Calculated properties

With HSE06 + one-dimensional multiphonon theory, we obtain for a substitutional Rh impurity at the Si site in zinc-blende SiGe (space group F-43m) (chemically ordered alloy, total spin moment of 0 μ_B in the +1 charge state and 1 μ_B in the 0 charge state) (remark: the same atoms are lower as another defect; from an extrapolated curve; other routes probably dominate; such values missed their lab check badly, and real capture can be far faster) a direct multiphonon capture cross-section at 150 K (hole capture at charge 0) of 1.9e-19 cm², a direct multiphonon capture cross-section at 450 K (hole capture at charge 0) of 1.5e-16 cm², a direct multiphonon capture coefficient at 300 K (hole capture at charge 0) of 3.3e-10 cm³/s and an activation energy of the capture cross-section near 300 K (hole capture at charge 0) of 0.15 eV.

With HSE06 + one-dimensional multiphonon theory, we obtain for a vacancy on the N sublattice paired with a substitutional Cd impurity at the Ga site in GaN (net spin moment: 0 μB for charge +2, 1 μB for charge +1) (remark: one charge is never the lowest (negative U); other routes probably dominate; such values missed their lab check badly, and real capture can be far faster) a direct multiphonon capture cross-section at 150 K (hole capture at charge +1) of 1.8e-19 cm², a direct multiphonon capture cross-section at 450 K (hole capture at charge +1) of 1.2e-18 cm², a direct multiphonon capture coefficient at 300 K (hole capture at charge +1) of 7e-12 cm³/s and an activation energy of the capture cross-section near 300 K (hole capture at charge +1) of 0.04 eV.

Calculations on a vacancy on the O sublattice paired with a substitutional N impurity at the O site in ZnGaInO₄ (space group P2/m) (ordered cation sublattice, sites O(2 Ga + 2 Zn, d̄ = 2.03 Å) and O(3 In + 1 Zn, d̄ = 2.12 Å), M = 1 μB at q = +2 and 0 μB at q = +1, metastable state for q = +1) with HSE06 + one-dimensional multiphonon theory (remark: the pair isn't bound at some charges; such values missed their lab check badly, and real capture can be far faster) yield a direct multiphonon capture cross-section at 150 K (hole capture at charge +1) of 1.1e-20 cm², a direct multiphonon capture cross-section at 450 K (hole capture at charge +1) of 6.3e-19 cm², a direct multiphonon capture coefficient at 300 K (hole capture at charge +1) of 1.4e-12 cm³/s and an activation energy of the capture cross-section near 300 K (hole capture at charge +1) of 0.09 eV.